Simulation summary

CdSe (cadmium(II) selenide) (space group P42/mnm, No. 136) by GGA-PBEsol => shear modulus (Hill average) 9.04 GPa, Young's modulus (Hill average) 25.51 GPa, elastic constant C11 50.18 GPa, elastic constant C12 44.27 GPa, elastic constant C13 42.10 GPa, elastic constant C33 82.24 GPa; vs experiment: CdSe (P63mc): shear modulus = 15 GPa (polycrystal, 298 K), Young's modulus = 42 GPa
D019 Ni3In, Rh incorporated on the In sublattice, sublattice concentration 1/6 by BLYP => density of states within about 0.4 eV of the Fermi level 1.248 states/eV per atom, largest spin moment on one atom 0.321 μB
Ru6RhAl7 intermetallic (space group P4/mmm, No. 123) by GGA-PBEsol => bulk modulus 219 GPa
calcium titanium oxide CaTi2O4 (space group Cmcm, No. 63), Cd incorporated on the Ti sublattice, sublattice concentration 1/12 by r2SCAN+SOC (remark: doubtful: it includes the strain energy of another functional's geometry) => substitution energy 4.05 eV